Calculated properties

Calculations on a-AlHfTiOx (Al:Hf:Ti = 70:19:11) with DFT (r2SCAN) (remark: a learned potential made the glass) yield a low-frequency dielectric constant of 12.1.
Calculations on a-ZnSiInOx (Zn:Si:In = 49:30:21) with DFT (r2SCAN) (remark: a learned potential made the glass) yield a low-frequency dielectric constant of 10.7.
Calculations on a-CH (1.805 g/cm3) with r2SCAN+rVV10 (remark: a learned potential made the glass) yield an E-modulus of 117 GPa, a mean coordination number of 3.52, an average bond length of 1.487 Å, a formation energy of 0.0803 eV/atom and a pressure of 12 GPa.
With r2SCAN with HSE06's shift, we obtain for a-Ge–Si–Sb–Se (15 at.% Ge, 24 at.% Si, 10 at.% Sb and 51 at.% Se) (remark: a learned potential made the glass; this method failed a lab check: Tauc gap, between like materials) a theoretical optical gap E_opt from Tauc extrapolation of 1.39 eV.